Calculated properties

LiWO3(OH)·H2O (P21)
functional: hybrid DFT (HSE06)
calculated E$_{g}$: 4.12 eV

K5LiO2S (P4/mmm)
functional: hybrid DFT (HSE06)
calculated E$_{g}$: 2.52 eV

Sr$_{3}$B$_{2}$Se$_{6}$ (#58)
functional: r2SCAN+rVV10
calculated E$_{g}$: 2.59 eV

NaAuTe (#51)
functional: hybrid DFT (HSE06)
calculated E$_{g}$: 0.09 eV

Li$_{2}$CuAlSb$_{2}$ (#115)
functional: hybrid DFT (HSE06)
calculated E$_{g}$: 0.82 eV

LaAgZnAsP (#156)
functional: hybrid DFT (HSE06)
calculated E$_{g}$: 0.84 eV

rhombohedral sodium azide
functional: hybrid DFT (HSE06)
calculated E$_{g}$: 5.34 eV

CsMoAsO6 (P43)
functional: DFT (r2SCAN)
calculated E$_{g}$: 2.34 eV

cubic perovskite strontium metasilicate
functional: hybrid DFT (HSE06)
calculated E$_{g}$: 4.85 eV

BaHgSn (P63/mmc)
functional: r2SCAN+rVV10
calculated E$_{g}$: 0.00 eV

TaHS$_{2}$ (#194)
functional: hybrid DFT (HSE06)
calculated E$_{g}$: 2.70 eV

Li$_{3}$ScGeO$_{5}$ (#1)
functional: hybrid DFT (HSE06)
calculated E$_{g}$: 5.79 eV

MgHfS2 (P63/mmc)
functional: DFT (r2SCAN)
calculated E$_{g}$: 0.26 eV

Zr$_{5}$Po$_{3}$Cl$_{22}$ (#1)
functional: HSE06+D3
calculated E$_{g}$: 1.67 eV

zinc selenite (#14)
functional: hybrid DFT (HSE06)
calculated E$_{g}$: 5.66 eV

Y2Ti3O9 (P-3c1)
functional: hybrid DFT (HSE06)
calculated E$_{g}$: 4.12 eV

LuZrO$_{3}$I (#12)
functional: hybrid DFT (HSE06)
calculated E$_{g}$: 4.11 eV

Hg2WO4 (C2/c)
functional: hybrid DFT (HSE06)
calculated E$_{g}$: 2.63 eV

BePdS$_{2}$ (#115)
functional: hybrid DFT (HSE06)
calculated E$_{g}$: 1.43 eV

KLuTe$_{2}$ (#166)
functional: hybrid DFT (HSE06)
calculated E$_{g}$: 2.00 eV

K$_{2}$TeSe$_{2}$ (#36)
functional: hybrid DFT (HSE06)
calculated E$_{g}$: 1.28 eV

K2PdTe2 (Immm)
functional: DD-RSH-CAM with spin-orbit coupling
calculated E$_{g}$: 1.35 eV

LaICl$_{2}$ (#11)
functional: r2SCAN+rVV10
calculated E$_{g}$: 3.14 eV

Rb$_{4}$CdSb$_{2}$ (#166)
functional: r2SCAN+rVV10
calculated E$_{g}$: 1.02 eV

KC$_{2}$N$_{2}$ (#71)
functional: HSE06+D3
calculated E$_{g}$: 1.27 eV

NaLi4Sb (P6/mmm)
functional: DFT (r2SCAN)
calculated E$_{g}$: 0.00 eV

CaSbSe2I (C2/m)
functional: DD-r2SCANH with spin-orbit coupling
calculated E$_{g}$: 1.94 eV

Th2C7 (P-3m1)
functional: DFT (r2SCAN)
calculated E$_{g}$: 0.00 eV

ordered LiI$_{0.5}$Br$_{0.5}$ (#129)
functional: r2SCAN+D4
calculated E$_{g}$: 5.09 eV

SrB$_{2}$S$_{4}$ (#161)
functional: hybrid DFT (HSE06)
calculated E$_{g}$: 3.24 eV

SrAuAl (#109)
functional: DFT (r2SCAN)
calculated E$_{g}$: 0.00 eV

Cr$_{2}$SeS$_{2}$ (#15)
functional: DFT (r2SCAN)
calculated E$_{g}$: 0.54 eV